DFT results

1. clean Ta(110) surface, surface Ta atom (bonded to 10 Ta, and to 2 O of the adsorbate; 0.1 Å above the adsorbate-free surface's top heavy atom) beside intact adsorbed HCOOH, adsorption density 0.81 nm⁻²: PBEsol ΔSCF on r2SCAN+rVV10 geometries Ta 4f7/2 core-level binding energy (CLBE, Fermi-level reference, aligned to one measured peak) 22.34 eV, binding energy offset of the tantalum 4f7/2 photoemission peak from the substrate's own peak 0.78 eV
2. clean, distorted cubic TaN(100) surface, surface Ta atom (bonded to 5 N, and to N of the adsorbate; 0.6 Å below the adsorbate-free surface's top heavy atom) beside intact adsorbed NH3, adsorption density 0.65 nm⁻²: PBEsol ΔSCF on r2SCAN+rVV10 geometries (remark: its lab check passed, but had no case like this; the thin slab distorts; the surface is metastable, as it has a lower form; the slab is probably too thin, so it may be 0.4 eV off; its calibration, in a metal, may not carry over) Ta 4f7/2 core-level binding energy (CLBE, Fermi-level reference, aligned to one measured peak) 23.72 eV